Simulation summary

Formula	System	Functional	Remark	Net s spin on the atom (in its PAW sphere) [electrons]	Net p spin on the atom (in its PAW sphere) [electrons]	Net d spin on the atom (in its PAW sphere) [electrons]
amorphous InGaZnO4 of low density (5.24 g/cm³)	In atom (neighbours O at 2.13, 2.15, 2.17, 2.18, 2.22 and 2.45 Å; nearest metal In at 3.22 Å; 4.48 Å from the defect) at an O vacancy (charge +1; the missing O was bonded to 2 In and 1 Zn; nearest metals In at 2.0 Å, In at 2.0 Å, Zn at 2.2 Å, Zn at 3.1 Å and Ga at 3.1 Å)	HSE06 on r2SCAN geometries	a learned potential made the glass; this form is never the stable one in HSE06	0.003	0.001	0.000